Calculated properties

vdW-DF3-opt1 run on Pt4Hf3Ge4 in Immm finished: DOS near E_F (about ±0.4 eV) = 0.327 states/eV per atom
DFT (LDA) run on Sn2Pd5Ag5 in Pmmm finished: DOS near E_F (about ±0.4 eV) = 0.360 states/eV per atom
SOGGA run on V2Sn2SSe7 in P3m1, lattice fixed to that of Ti2V2SSe7 finished: DOS near E_F (about ±0.4 eV) = 0.557 states/eV per atom, spin polarization around the Fermi energy = -11.93 %, maximum atom-resolved spin moment = 0.820 μB
DFT (PBEsol) run on W5Si3 in I4/mcm, +1.6% biaxial strain in the (110) plane, other dimensions held finished: DOS near E_F (about ±0.4 eV) = 0.601 states/eV per atom, energy difference ΔE with respect to the unstrained lattice = 14.29 meV atom⁻¹, mean biaxial stress (tension positive) = 9.563 GPa
hybrid DFT (HSE06) run on La4Ba4Sb3As in Amm2 finished: DOS near E_F (about ±0.4 eV) = 0.813 states/eV per atom
HISS run on Ti4Ru2NiAl9 in P4mm, +1% uniaxial strain along [001] finished: DOS near E_F (about ±0.4 eV) = 0.449 states/eV per atom, energy difference ΔE with respect to the unstrained lattice = 0.568 meV atom⁻¹, tension-positive uniaxial stress = 1.379 GPa
LAK run on SnGa3Mg4Sr4 in Pm finished: DOS near E_F (about ±0.4 eV) = 0.551 states/eV per atom
r2SCAN-L run on MgCdB4 in Cm finished: DOS near E_F (about ±0.4 eV) = 0.215 states/eV per atom